Calculated properties

At the r2SCAN on HSE06 geometries level, the Al-F pair ($\mathrm{Al_{Ti}}$–$\mathrm{F_{O}}$) in anatase TiO$_{2}$ (I4$_{1}$/amd) (charge +1, spin 1/2, about C1 symmetry, nucleus: O with 3 Ti at 1.92 to 1.99 Å, 2.73 Å from the atom with the most spin) (remark: a lower, rearranged state exists; in a test radical the isotropic part was over 25% off the all-electron value) shows a ¹⁷O A$_{iso}$ of -10.6 MHz and an anisotropic part b of the ¹⁷O hyperfine interaction (A∥ = a$_{iso}$ + 2b) of -7.80 MHz.
According to DD-PBE0 on HSE06 geometries, a Cu-for-Mg substitution ($\mathrm{Cu_{Mg}}$) in MgO (charge 0, spin 1/2, about D4h symmetry, nucleus: O with 5 Mg at 2.06 to 2.10 Å and 1 Cu at 2.16 Å, 2.16 Å from the atom with the most spin, mean of 4 alike) has a ¹⁷O A$_{iso}$ of -9.26 MHz, an anisotropic part b of the ¹⁷O hyperfine interaction (A∥ = a$_{iso}$ + 2b) of -4.09 MHz, an oxygen-17 quadrupole coupling constant (QCC) of -0.95 MHz and a local spin population from Voronoi analysis of 0.016 electrons.
At the r2SCAN on HSE06 geometries level, the Zr-O pair ($\mathrm{Zr_{Hf}}$–$\mathrm{O_{i}}$) in monoclinic HfO$_{2}$ (P2$_{1}$/c) (charge +1, spin 1/2, about C1 symmetry, nucleus: O with 1 O at 1.37 Å, 2 Hf at 2.17 to 2.34 Å and 1 Zr at 2.29 Å, 1.37 Å from the atom with the most spin) (remark: this charge is never the stable one; in a test radical the isotropic part was over 25% off the all-electron value) shows a ¹⁷O A$_{iso}$ of -23.6 MHz and an anisotropic part b of the ¹⁷O hyperfine interaction (A∥ = a$_{iso}$ + 2b) of -28.5 MHz.
At the HSE06 level, Al on Zr's site next to a vacancy of O in monoclinic ZrO2 (P21/c) (charge +2, spin 1/2, on the O site with 3 Zr at a mean 2.09 Å, about C1 symmetry, nucleus: O with 1 Al at 1.85 Å and 2 Zr at 2.09 to 2.20 Å, 2.38 Å from the atom with the most spin) shows a ¹⁷O A$_{iso}$ of -34.3 MHz, an anisotropic part b of the ¹⁷O hyperfine interaction (A∥ = a$_{iso}$ + 2b) of -19.5 MHz, an oxygen-17 quadrupole coupling constant (QCC) of -2.48 MHz, an electric field gradient asymmetry parameter of 0.82, a local spin population from Voronoi analysis of 0.115 electrons and a s-orbital spin population in the atom's PAW sphere of 0.005 electrons.
According to PBEsol on HSE06 geometries, Hg on Al's site in alpha-Al2O3 (R-3c) (charge 0, spin 1/2, about C1 symmetry, nucleus: O with 3 Al at 1.83 to 1.98 Å and 1 Hg at 2.05 Å, 4.13 Å from the atom with the most spin) has a ¹⁷O A$_{iso}$ of -28.2 MHz, an anisotropic part b of the ¹⁷O hyperfine interaction (A∥ = a$_{iso}$ + 2b) of -32.1 MHz, an oxygen-17 quadrupole coupling constant (QCC) of -4.99 MHz and a local spin population from Voronoi analysis of 0.188 electrons.
According to HSE06, the Al-vacancy pair ($\mathrm{Al_{Si}}$–$\mathrm{Vac_{O}}$) in HfSiO$_{4}$ (I4$_{1}$/amd) (charge 0, spin 1/2, about Cs symmetry, nucleus: O with 1 Si at 1.65 Å and 2 Hf at 2.15 to 2.24 Å, 3.85 Å from the atom with the most spin) has a ¹⁷O A$_{iso}$ of -13.5 MHz, an anisotropic part b of the ¹⁷O hyperfine interaction (A∥ = a$_{iso}$ + 2b) of -2.16 MHz, a local spin population from Voronoi analysis of 0.052 electrons, a s-orbital spin population in the atom's PAW sphere of 0.001 electrons and an atomic p spin population ρ$_{p}$ (PAW sphere) of 0.006 electrons.
At the HSE06 level, a Co-for-Y substitution ($\mathrm{Co_{Y}}$) in cubic Y$_{2}$O$_{3}$ (Ia$\bar{3}$) (charge +2, spin 3, on the Y site with 6 O at a mean 2.28 Å, about C1 symmetry, nucleus: O with 1 Co at 1.83 Å and 3 Y at 2.40 to 2.46 Å, 1.83 Å from the atom with the most spin) (remark: a lower, rearranged state exists) shows a ¹⁷O A$_{iso}$ of -12.3 MHz, an anisotropic part b of the ¹⁷O hyperfine interaction (A∥ = a$_{iso}$ + 2b) of -3.19 MHz, an oxygen-17 quadrupole coupling constant (QCC) of -3.18 MHz, an electric field gradient asymmetry parameter of 0.19, a local spin population from Voronoi analysis of 0.376 electrons and a s-orbital spin population in the atom's PAW sphere of 0.011 electrons.
According to HSE06, a Sb-for-Hf substitution ($\mathrm{Sb_{Hf}}$) in ordered Hf$_{0.5}$Zr$_{0.5}$O$_{2}$ (Pc) (polar orthorhombic phase, Hf and Zr in alternate (001) planes, charge 0, spin 1/2, about C1 symmetry, nucleus: O with 1 Hf at 2.06 Å, 1 Sb at 2.08 Å and 1 Zr at 2.19 Å, 2.08 Å from the atom with the most spin) (remark: this charge is never the stable one) has a ¹⁷O A$_{iso}$ of -38.7 MHz, an anisotropic part b of the ¹⁷O hyperfine interaction (A∥ = a$_{iso}$ + 2b) of -11.1 MHz, an oxygen-17 quadrupole coupling constant (QCC) of -3.70 MHz, an electric field gradient asymmetry parameter of 0.88, a local spin population from Voronoi analysis of 0.067 electrons and a s-orbital spin population in the atom's PAW sphere of 0.005 electrons.
At the HSE06 level, a Zn-for-Sn substitution ($\mathrm{Zn_{Sn}}$) in rutile SnO$_{2}$ (P4$_{2}$/mnm) (charge +2, spin 2, about C2v symmetry, nucleus: O with 1 Zn at 2.08 Å and 2 Sn at 2.19 Å, 2.9 Å from the atom with the most spin, mean of 2 alike) (remark: a lower, rearranged state exists) shows a ¹⁷O A$_{iso}$ of -13.0 MHz, an anisotropic part b of the ¹⁷O hyperfine interaction (A∥ = a$_{iso}$ + 2b) of -32.5 MHz, an oxygen-17 quadrupole coupling constant (QCC) of -13.5 MHz, an electric field gradient asymmetry parameter of 0.04, a local spin population from Voronoi analysis of 0.907 electrons and a s-orbital spin population in the atom's PAW sphere of 0.013 electrons.
At the HSE06 level, the F-P pair ($\mathrm{F_{O}}$–$\mathrm{P_{Si}}$) in ZrSiO$_{4}$ (I4$_{1}$/amd) (charge +1, spin 1/2, about Cs symmetry, nucleus: O with 1 P at 1.54 Å and 2 Zr at 2.22 to 2.41 Å, 1.54 Å from the atom with the most spin, mean of 2 alike) (remark: this charge is never the stable one) shows a ¹⁷O A$_{iso}$ of -36.3 MHz, an anisotropic part b of the ¹⁷O hyperfine interaction (A∥ = a$_{iso}$ + 2b) of -15.9 MHz, an oxygen-17 quadrupole coupling constant (QCC) of -5.26 MHz, an electric field gradient asymmetry parameter of 0.45, a local spin population from Voronoi analysis of 0.088 electrons and a s-orbital spin population in the atom's PAW sphere of 0.004 electrons.
According to r2SCAN on HSE06 geometries, the F-vacancy pair ($\mathrm{F_{O}}$–$\mathrm{Vac_{O}}$) in hexagonal La$_{2}$O$_{3}$ (charge -2, spin 3/2, on the O site with 6 La at a mean 2.73 Å and the O site with 4 La at a mean 2.39 Å, about Cs symmetry, nucleus: O with 4 La at 2.30 to 2.48 Å, 4.63 Å from the atom with the most spin) (remark: the ground state is unsure; in a test radical the isotropic part was over 25% off the all-electron value) has a ¹⁷O A$_{iso}$ of -2.55 MHz and an anisotropic part b of the ¹⁷O hyperfine interaction (A∥ = a$_{iso}$ + 2b) of 1.10 MHz.
According to PBEsol on HSE06 geometries, the Y-vacancy pair ($\mathrm{Y_{Ge}}$–$\mathrm{Vac_{O}}$) in alpha-quartz GeO$_{2}$ (charge 0, spin 1/2, about C1 symmetry, nucleus: O with 2 Ge at 1.76 to 1.78 Å, 2.57 Å from the atom with the most spin) (remark: this charge is never the stable one) has a ¹⁷O A$_{iso}$ of -99.7 MHz, an anisotropic part b of the ¹⁷O hyperfine interaction (A∥ = a$_{iso}$ + 2b) of -10.2 MHz, an oxygen-17 quadrupole coupling constant (QCC) of -6.55 MHz and a local spin population from Voronoi analysis of 0.088 electrons.